DFT results

a free-standing (010) film of 6 cation layers cut from monoclinic (P21/c) ZrO2 (with 2 HCl taken up on each face per 27 Å² cell) was studied in HSE06 on r2SCAN+rVV10 geometries (remark: this method missed its lab check; sensitive to the arrangement of H; the k-mesh can miss a band edge), where its ionisation energy (from the bulk band edge, mean of both faces) equals 9.26 eV.